{"formula": "gaseous AgCl(NH3)", "xc": "PBE0-D3(BJ)", "Ag-Cl bond distance, center to ligand [angstrom]": 2.271, "Ag-N bond distance, center to ligand [angstrom]": 2.158, "q(Ag) of the central atom, IAO [e]": 0.50, "QTAIM charge on the central Ag [e]": 0.45}
{"formula": "gaseous AgCl", "case": "name: silver monochloride", "xc": "ωB97X-D3(BJ)", "distance between Ag and Cl [angstrom]": 2.292}